First-principles data

HSE06 run on BeSnN2 (Pna2_1) finished: computed energy gap = 2.6 eV
r2SCAN run on Sr2Ni4Sn3Sb (P-4m2) finished: computed energy gap = 0.0 eV
HSE06 run on C14H20FNOS (P2_1) finished: computed energy gap = 4.8 eV
r²SCAN+rVV10 run on C14H18N2O (P-1) finished: computed energy gap = 2.9 eV
HSE06 run on RbGdBeSe3 (Cmcm) finished: computed energy gap = 2.9 eV
HSE06 run on Sr2PbV2O8 (R3m) finished: computed energy gap = 4.8 eV
HSE06 run on Ni2TiS3 (P2_1/m) finished: computed energy gap = 0.0 eV
HSE06 run on Cu2MnGeTe4 (I-42m) finished: computed energy gap = 0.8 eV
r2SCAN run on Co4Ge5 (P-4c2) finished: computed energy gap = 0.0 eV
HSE06 run on KPbTbCl6 (P-31c) (remark: 4f levels left out) finished: computed energy gap = 5.6 eV
r2SCAN run on Mg2Pd2Al3 (C2/m) finished: computed energy gap = 0.0 eV
r2SCAN run on YScMg4 (F-43m) finished: computed energy gap = 0.0 eV